According to r²SCAN, C40 NbSi2 (space group P6222) has a highest zone-centre vibrational wavenumber excluding the longitudinal-optical (LO) shift of 396 1/cm.
According to r²SCAN, Ba2Ga2O5 (space group Pbca) has a highest zone-centre vibrational wavenumber excluding the longitudinal-optical (LO) shift of 705 1/cm.
According to r²SCAN, Zr5NbC5 (space group No. 12) has a highest zone-centre vibrational wavenumber excluding the longitudinal-optical (LO) shift of 604 1/cm.
According to r²SCAN, Ni4Ga3Si (space group No. 146) has a highest zone-centre vibrational wavenumber excluding the longitudinal-optical (LO) shift of 397 1/cm.
At the r²SCAN level, HfTiRu2 (space group No. 123) shows a highest zone-centre vibrational wavenumber excluding the longitudinal-optical (LO) shift of 332 1/cm.
According to r²SCAN, La2PdO4 (space group No. 64) has a highest zone-centre vibrational wavenumber excluding the longitudinal-optical (LO) shift of 572 1/cm.